First-principles data

Zr$_3$VC$_4$ [Pm$\bar{3}$m, no. 221], +2% (110) biaxial strain by PBEsol => calculated energy gap 0.00 eV
SrTiO3 [Pnma], on the lattice of SrHfO3 by PBEsol => calculated energy gap 1.58 eV [expt.: unstrained SrTiO3 (perovskite): band gap 3.2 eV (indirect, approximate)]
ordered Mg$_{0.6}$Zn$_{0.4}$O [R$\bar{3}$m, no. 166], [1$\bar{1}$00], [11$\bar{2}$0] shear strain component = +2.25% by PBEsol => calculated energy gap 2.35 eV
PNb2VO10 [Pm] by LAK => calculated energy gap 1.35 eV